DFT results

Formula & Space group & Functional & Remark & Net magnetic moment [μB/atom] \\
\hline
Au2 Pb2 Pd1 & R-3m & DFT (r2SCAN) & - & 0.00 \\
CdO & Pm-3m & DFT (r2SCAN) & - & 0.00 \\
BaAg3Al5 & Cmcm & DFT (r2SCAN) & - & 0.00 \\
Au1 La1 O3 & P2$_1$/c & DFT (r2SCAN) & - & 0.00 \\
Ge2 Rh4 Y1 & Pnma & DFT (r2SCAN) & - & 0.00 \\
Bi2 O6 Tl1 & P4$_2$/mnm & hybrid DFT (HSE06) & - & 0.00 \\
Cl2 Te2 Th1 & C2/m & hybrid DFT (HSE06) & - & 0.00 \\
CuPt-ordered GaAlAs2 & R3m & r2SCANh & - & 0.00 \\
O4 Ti1 V2 & Cmmm & r2SCAN+U & - & 0.00 \\
Al2 Ba3 N4 & Pnna & hybrid DFT (HSE06) & - & 0.00 \\
Ca2TeSe & R3m & r2SCAN+rVV10 & - & 0.00 \\
ordered As$_2$Te$_{1.5}$Se$_{1.5}$ & R3m & r2SCAN+D4 & - & 0.00 \\
Ac1 Ge3 & P6$_3$/mmc & DFT (r2SCAN) & - & 0.00 \\
As1 Ru1 Te1 & P2$_1$/c & hybrid DFT (HSE06) & - & 0.00 \\
ordered V$_3$Ge$_{0.5}$Si$_{0.5}$ & Pm-3 & DFT (r2SCAN) & the magnetic order is undecided & 0.17 \\
Hg1 O6 Ta2 & Pbcn & hybrid DFT (HSE06) & - & 0.00 \\
Ti5Te4 & I4/m & DFT (PBEsol) & - & 0.00 \\
Al4 Gd4 O11 & Pm & r2SCAN+rVV10 & - & 0.00 \\
Ca3N2 & Ia-3 & DFT (r2SCAN) & - & 0.00 \\
ordered ZnTe$_{0.75}$S$_{0.25}$ & Pmn2$_1$ & HSEsol & - & 0.00 \\
Ca1 Cu1 Sn1 & F-43m & DFT (r2SCAN) & - & 0.00 \\
Cd1 Sb2 & P-3m1 & r2SCAN+rVV10 & - & 0.00 \\
Cu1 Te4 Y5 & C2/m & r2SCAN+rVV10 & - & 0.00 \\
As1 Bi3 Te6 & R3m & r2SCAN+rVV10 & - & 0.00 \\
Ge1 Ir1 & Pnma & DFT (r2SCAN) & - & 0.00 \\
Au1 Sr3 & Cmcm & DFT (r2SCAN) & - & 0.00 \\
Th3N4 & R-3m & r2SCAN+rVV10 & - & 0.00 \\
hafnium(IV) selenide (HfSe$_2$) & P-3m1 & HSE06+D3 & - & 0.00 \\
Mn5 Na4 O12 & C2 & DFT (r2SCAN) & the magnetic order is undecided & 0.14 \\
ordered MgSe$_{0.5}$S$_{0.5}$ & P-4m2 & hybrid DFT (HSE06) & - & 0.00 \\
Hf2 N3 Sc1 & Immm & DFT (r2SCAN) & - & 0.00 \\
LuMoO4 & P-1 & r2SCAN0 & - & 0.00 \\